DFT results

| Crystal | Symmetry | Case | measured | Theory | Calculated direct band gap [eV] |
|---|---|---|---|---|---|
| ScCl<sub>3</sub> | R-3, No. 148 | - | - | DFT (LDA) | 3.71 |
| forsterite (Mg<sub>2</sub>SiO<sub>4</sub>) | - | on the r2SCAN structure | optical gap 7.5 eV (forsterite, single crystal, onset of absorption, possibly excitonic, band gap may be higher, optical transmission) | HISS | 7.83 |
| bowieite (Rh<sub>2</sub>S<sub>3</sub>) | - | on the r2SCAN structure | band gap 0.8 eV (orthorhombic, thermal gap) | GLLB-SC | 0.36 |
| iseite (Mn<sub>2</sub>Mo<sub>3</sub>O<sub>8</sub>) | - | on the r2SCAN+U structure | - | PBE0 | 3.40 |